Q: What does LAK on r2SCAN geometries give for an O atom (of a hydroxyl; neighbours In at 2.09 Å (which has 5 O), In at 2.18 Å (5 O); H at 0.968 Å; 0.97 Å from the defect) at interstitial H (charge +1; as a hydroxyl; nearest metals In at 2.5 Å, In at 2.6 Å, Ga at 2.9 Å, In at 3.2 Å and In at 3.5 Å) in low-density amorphous InGaZnO<sub>4</sub> (5.53 g/cm³) (remark: such values missed their lab check; a learned potential made the glass; the sign means little, as η is near 1)?
A: The ¹⁷O NMR quadrupolar coupling parameter C_Q is -6.95 MHz and the EFG asymmetry parameter η is 0.81.